{"formula": "Mg2TiIr5B2", "sg": "P4/mbm", "xc": "PBEsol", "remark": "doubtful", "density of states within about 0.4 eV of the Fermi level [states/eV per atom]": 0.233}
{"formula": "tetragonal Au₂Zn₂In", "sg": "I4/mmm, No. 139", "case": "neutral Vac_{In} center, 25-atom cell", "xc": "r2SCAN", "density of states within about 0.4 eV of the Fermi level [states/eV per atom]": 0.293}
{"formula": "orthorhombic YIrSi", "sg": "Pnma, No. 62", "xc": "r2SCAN", "density of states within about 0.4 eV of the Fermi level [states/eV per atom]": 0.374}
{"formula": "trigonal TiPt₂SSe₅", "sg": "P3m1, No. 156", "xc": "r2SCAN", "density of states within about 0.4 eV of the Fermi level [states/eV per atom]": 0.186}
{"formula": "CaC2-type YC₂", "case": "La_{Y} center, 1 in 8", "xc": "HSE06", "density of states within about 0.4 eV of the Fermi level [states/eV per atom]": 0.227}
{"formula": "tetragonal Ni₅SiAs", "sg": "P4/mmm, No. 123", "case": "Ge_{As} center, 1 in 4", "xc": "PBEsol", "density of states within about 0.4 eV of the Fermi level [states/eV per atom]": 0.472}
{"formula": "trigonal Hf₂WSi₃C₆", "sg": "P3m1, No. 156", "case": "Ge_{Si} center (site 2 of 3), 1 in 9", "xc": "HSE06", "density of states within about 0.4 eV of the Fermi level [states/eV per atom]": 0.141}
{"formula": "A15 Zr₃Au", "sg": "Pm3̄n, No. 223", "case": "Pd_{Au} center, 1 in 8", "xc": "PBEsol", "density of states within about 0.4 eV of the Fermi level [states/eV per atom]": 1.054}
{"formula": "Fe2CoPt2Ni3", "sg": "P4mm", "xc": "PBEsol", "density of states within about 0.4 eV of the Fermi level [states/eV per atom]": 0.915, "spin polarisation near the Fermi level [%]": -52.19, "largest spin moment on one atom [μB]": 2.978}
{"formula": "orthorhombic Ir₂Ni", "sg": "Pnma, No. 62", "xc": "HISS", "density of states within about 0.4 eV of the Fermi level [states/eV per atom]": 0.800}
{"formula": "rhombohedral Y₂Ir₃Rh", "sg": "R3̄m, No. 166", "case": "Co_{Rh} center, 1 in 4", "xc": "SG4", "density of states within about 0.4 eV of the Fermi level [states/eV per atom]": 0.803}
{"formula": "tetragonal ordered Hf₀.₂₅Zr₀.₂₅Ti₀.₅N", "sg": "P4mm, No. 99", "case": "Nb_{Ti} center (site 2 of 2), 1 in 8", "xc": "AM05", "density of states within about 0.4 eV of the Fermi level [states/eV per atom]": 0.392}
{"formula": "orthorhombic Nb₆WIr", "sg": "Amm2, No. 38", "case": "vanadium-on-niobium substitution (site 1 of 4), 1 in 24", "xc": "OFR2", "density of states within about 0.4 eV of the Fermi level [states/eV per atom]": 0.749}
{"formula": "Nb5Cr", "sg": "Cmmm", "case": "neutral Cr vacancy, 24-atom cell", "xc": "HSE06", "density of states within about 0.4 eV of the Fermi level [states/eV per atom]": 0.970}
{"formula": "monoclinic ordered SnSe₀.₂₅S₀.₇₅Te", "sg": "Cm, No. 8", "xc": "vdW-DF3-opt2", "density of states within about 0.4 eV of the Fermi level [states/eV per atom]": 0.297}
{"formula": "orthorhombic In₂BPAs₂", "sg": "Imm2, No. 44", "xc": "HSEsol", "density of states within about 0.4 eV of the Fermi level [states/eV per atom]": 0.021}
{"formula": "LaY5Al4", "sg": "P4/mmm", "xc": "r2SCAN", "density of states within about 0.4 eV of the Fermi level [states/eV per atom]": 0.640}
{"formula": "cubic Mg₃FeO₄", "sg": "Pm3̄m, No. 221", "xc": "mBEEF", "density of states within about 0.4 eV of the Fermi level [states/eV per atom]": 0.337, "spin polarisation near the Fermi level [%]": -99.97, "largest spin moment on one atom [μB]": 3.653, "energy of mixing from FeO and MgO in the Fm-3m structure [meV/atom]": 44.07}
{"formula": "hexagonal Co₇Pd₃", "sg": "P6̄m2, No. 187", "xc": "r²SCAN+rVV10", "density of states within about 0.4 eV of the Fermi level [states/eV per atom]": 0.855, "spin polarisation near the Fermi level [%]": -67.81, "largest spin moment on one atom [μB]": 2.076}
{"formula": "YZr2Cu9", "sg": "R-3m", "case": "neutral Y-on-Zr antisite, 36-atom cell", "xc": "PBEsol", "density of states within about 0.4 eV of the Fermi level [states/eV per atom]": 0.728}
{"formula": "trigonal TiCo₂NiSi₅", "sg": "P3m1, No. 156", "case": "neutral Ni_{Co} center (next to 5 Si and 3 Ti), 36-atom cell", "xc": "PBEsol", "density of states within about 0.4 eV of the Fermi level [states/eV per atom]": 0.380}
{"formula": "monoclinic FePd₂Pt₂", "sg": "Cm, No. 8", "xc": "HSE06", "density of states within about 0.4 eV of the Fermi level [states/eV per atom]": 0.548, "spin polarisation near the Fermi level [%]": -54.25, "largest spin moment on one atom [μB]": 3.770, "energy of mixing from FePt4 and FePd4 in the I4/m structure [meV/atom]": -1.641}
{"formula": "orthorhombic FeSc₂Ge₂", "sg": "Immm, No. 71", "xc": "PBEsol", "density of states within about 0.4 eV of the Fermi level [states/eV per atom]": 0.783, "spin polarisation near the Fermi level [%]": -2.78, "largest spin moment on one atom [μB]": 0.466}
{"formula": "tetragonal FeNi₉Zn₂", "sg": "P4/mmm, No. 123", "xc": "BEEF-vdW", "density of states within about 0.4 eV of the Fermi level [states/eV per atom]": 0.985, "spin polarisation near the Fermi level [%]": -41.66, "largest spin moment on one atom [μB]": 2.755}